DFT results

Compound & Symmetry & System & Method & ΔH$_{sol}$(Rh) [eV] & Dissolution energy of rhodium at saturation [eV] & Rh solute misfit volume ΔV [Å³] \\
\hline
NbGe & P213 & dilute Rh solute & r²SCAN & -0.55 & 0.55 & -5.1 \\
orthorhombic Ti$_{2}$GeSi$_{3}$ & C222$_{1}$ & Rh in dilute solid solution & r²SCAN & -0.80 & 0.86 & -3.7 \\
ScHfN2 & R-3m & dilute Rh solute & PBEsol & 2.51 & 2.72 & -0.4 \\
monoclinic Ta$_{4}$CN & C2/m & Rh in dilute solid solution & r²SCAN & 0.99 & 1.73 & -0.3 \\